Simulation summary

With r2SCAN+rVV10, we obtain for acetone adsorbed on dried amorphous SiO2, with strained, exposed Si and 1.4 free OH per nm² (adsorbed as the whole molecule, 0.69 per square nanometre) (remark: one small patch, and a learned potential made the glass; the surface is metastable, as it has a lower form; at best metastable, as a reacted form is lower in r2SCAN+rVV10) a shortest bond length between an O atom of the adsorbate and an Si atom of the surface of 1.82 Å, a largest adsorption-induced change in C-O bond length of 0.038 Å and a maximum adsorption-induced C–C bond length change of -0.035 Å. With r2SCAN+rVV10, we obtain for OH adsorbed on Si(110), with one H on each top Si atom (coverage 0.80 per nm², intact) (remark: a bond of the surface opens) a shortest bond length between an O atom of the adsorbate and an Si atom of the surface of 1.67 Å and a largest adsorption-induced change in O-H bond length of -0.009 Å. Calculations on O$_{2}$ adsorbate on the silicon-terminated (111) face of TiSi$_{2}$ in the C54 structure with rev-vdW-DF2 (remark: some starts fell apart, so it may be short-lived) yield a closest O(ads)–Si(surf) contact of 1.69 Å, a closest O(ads)–Ti(surf) contact of 1.92 Å and an oxygen–oxygen bond length in the adsorbate of 1.49 Å. Calculations on HCOOH on clean CoSi$_{2}$(111) with a Si-Co-Si trilayer termination (adsorbed as the whole molecule, 0.91 per square nanometre) with r2SCAN+rVV10 (remark: at best metastable, as a reacted form is lower in r2SCAN+rVV10) yield a shortest bond length between an O atom of the adsorbate and an Si atom of the surface of 1.84 Å, a largest adsorption-induced change in O-H bond length of 0.068 Å, a largest adsorption-induced change in C-O bond length of -0.067 Å and a largest adsorption-induced change in C-H bond length of -0.007 Å. Calculations on CF$_{3}$COOH adsorbed on the clean NiSi(010) surface, indexed in the Pnma setting with b shortest (adsorbed as the whole molecule, 0.89 per square nanometre) with vdW-DF2 (remark: the thin slab distorts; the surface is metastable, as it has a lower form; at best metastable, as a reacted form is lower in r2SCAN+rVV10) yield a shortest bond length between an O atom of the adsorbate and an Si atom of the surface of 1.72 Å. With rev-vdW-DF2, we obtain for CH$_{3}$O adsorbed at the Si-terminated (011) face of MnP-structured RhSi, with axes b < a < c a closest O(ads)–Si(surf) contact of 1.66 Å, a carbon–hydrogen bond length in the adsorbate of 1.10 Å and a carbon–oxygen bond length in the adsorbate of 1.43 Å. With rev-vdW-DF2, we obtain for SiO adsorbed on the Co/Si-terminated CoSi(100) surface a closest O(ads)–Si(surf) contact of 1.75 Å, a closest Si(ads)–Co(surf) contact of 2.21 Å, a shortest bond between an Si atom of the adsorbate and an Si atom of the surface of 2.62 Å and an oxygen–silicon bond length in the adsorbate of 1.68 Å. With r2SCAN+rVV10, we obtain for atomic O adsorbed on bare 4H-SiC(11-20) (coverage 0.93 per nm²) (remark: a bond of the surface opens) a shortest bond length between an O atom of the adsorbate and an Si atom of the surface of 1.74 Å. With rev-vdW-DF2, we obtain for adsorbed CH$_{3}$O on silicon-terminated MoSi$_{2}$(10$\bar{1}$1) (hexagonal polymorph) a closest O(ads)–Si(surf) contact of 1.74 Å, a closest O(ads)–Mo(surf) contact of 2.25 Å, a carbon–hydrogen bond length in the adsorbate of 1.10 Å and a carbon–oxygen bond length in the adsorbate of 1.44 Å. Calculations on acetic acid adsorbed on bare β-Si3N4(0001) (adsorbed as the whole molecule, 0.67 per square nanometre) with r2SCAN+rVV10 (remark: the surface is metastable, as it has a lower form; at best metastable, as a reacted form is lower in r2SCAN+rVV10) yield a shortest bond length between an O atom of the adsorbate and an Si atom of the surface of 1.65 Å, a shortest bond length between an C atom of the adsorbate and an N atom of the surface of 1.52 Å, a largest adsorption-induced change in C-O bond length of 0.188 Å, a maximum adsorption-induced C–C bond length change of 0.020 Å and a largest adsorption-induced change in C-H bond length of 0.006 Å. With rev-vdW-DF2, we obtain for atomic oxygen adsorbed on Si-terminated Mo$_{5}$Si$_{3}$(110) a closest O(ads)–Si(surf) contact of 1.75 Å and a closest O(ads)–Mo(surf) contact of 2.11 Å. Calculations on SiO adsorbed on Si-precovered Mo(110) with 16.9 Si atoms per nm² (slab area 1.12 × 10⁻¹⁴ cm² per cell) with rev-vdW-DF2 yield a closest O(ads)–Si(surf) contact of 1.68 Å, a shortest bond between an Si atom of the adsorbate and an Si atom of the surface of 2.47 Å and an oxygen–silicon bond length in the adsorbate of 1.73 Å.